First-principles data

Sb2SeTe2 in C2/m, 2D slab, 2L; HSE06+D3; average nearest-neighbour interatomic distance: 2.903 Å; separation of the outermost nuclei along the surface normal: 17.53 Å; average interlayer distance d: 10.16 Å
MgSnSb2 in I-42d, (110) surface, 9.2 Å film; DFT-HSE06; average nearest-neighbour interatomic distance: 2.784 Å; film thickness (nucleus to nucleus): 7.818 Å; smallest interatomic separation: 2.708 Å
Pd2AuCuSn4, (10-10) film, about 11 Å thick, with Sb for the outermost Sn; DFT-PBEsol; average nearest-neighbour interatomic distance: 2.648 Å; separation of the outermost nuclei along the surface normal: 9.208 Å; distance from a substituent to the closest unsubstituted atom of the slab: 2.610 Å
CuHgSI in Pna21, (100) surface, 10.6 Å film; DFT-HSE06; average nearest-neighbour interatomic distance: 2.380 Å; film thickness (nucleus to nucleus): 8.913 Å; smallest interatomic separation: 2.258 Å
Mg4LaIr2 in P42/mnm, (001) slab, 10.0 Å thin film; DFT-r2SCAN; average nearest-neighbour interatomic distance: 2.693 Å; film thickness (nucleus to nucleus): 8.166 Å; smallest interatomic separation: 2.578 Å
La3CoAl3Si2 in P-62m, (10-10) surface, 18.4 Å film; DFT-r2SCAN; average nearest-neighbour interatomic distance: 2.736 Å; film thickness (nucleus to nucleus): 17.32 Å; smallest interatomic separation: 2.596 Å
TiS3 in Cmcm, 2D slab, 1 ML; HSE06+D3; average nearest-neighbour interatomic distance: 2.227 Å; separation of the outermost nuclei along the surface normal: 5.633 Å; unit cell dimension a: 3.379 Å; b: 4.962 Å
TaPd5Zn4 in P4/mmm, (110) surface, 4.0 Å film; DFT-r2SCAN; average nearest-neighbour interatomic distance: 2.635 Å; film thickness (nucleus to nucleus): 2.109 Å; smallest interatomic separation: 2.617 Å
AgIn2SbTe2 in Cmc21, (010) surface, 11.8 Å film; DFT-HSE06; average nearest-neighbour interatomic distance: 2.767 Å; film thickness (nucleus to nucleus): 10.06 Å; smallest interatomic separation: 2.706 Å
LaPd4Sn2 in P42/mnm, (001) slab, 8.5 Å thin film; DFT-r2SCAN; average nearest-neighbour interatomic distance: 2.730 Å; film thickness (nucleus to nucleus): 7.184 Å; smallest interatomic separation: 2.644 Å
CuGa2AsSe2 in Cmc21, (010) slab, 10.3 Å thin film; DFT-HSE06; average nearest-neighbour interatomic distance: 2.385 Å; film thickness (nucleus to nucleus): 8.657 Å; smallest interatomic separation: 2.337 Å
BaRh2Zn in R-3m, (11-20) slab, 4.4 Å thin film; DFT-r2SCAN; average nearest-neighbour interatomic distance: 2.600 Å; film thickness (nucleus to nucleus): 2.564 Å; smallest interatomic separation: 2.410 Å
BaCaAu2 in P4/mmm, (110) slab, 5.3 Å thin film; DFT-r2SCAN; average nearest-neighbour interatomic distance: 2.998 Å; film thickness (nucleus to nucleus): 3.043 Å; smallest interatomic separation: 2.887 Å
Fe4Pt2Pd3 in C2/m, (100) surface, 12.0 Å film; DFT-r2SCAN; average nearest-neighbour interatomic distance: 2.594 Å; film thickness (nucleus to nucleus): 10.80 Å; smallest interatomic separation: 2.528 Å
AgOF in C2/m, (010) slab, 9.6 Å thin film; DFT-r2SCAN; average nearest-neighbour interatomic distance: 1.898 Å; film thickness (nucleus to nucleus): 7.441 Å; smallest interatomic separation: 1.260 Å
CaCu2Si in R-3m, (10-10) slab, 7.1 Å thin film; DFT-r2SCAN; average nearest-neighbour interatomic distance: 2.466 Å; film thickness (nucleus to nucleus): 6.291 Å; smallest interatomic separation: 2.306 Å